Computed values

GFN1-xTB (tight binding) run on SnGe3Si10 (R3m), C substituting for Si (site 7 of 10), 1 in 30 finished: density of states within about 0.4 eV of the Fermi level = 0.123 states/eV per atom
PBEsol run on Ca2In8Ga (Cmmm), Ge substituting for In (site 3 of 3), 1 in 24 finished: density of states within about 0.4 eV of the Fermi level = 0.446 states/eV per atom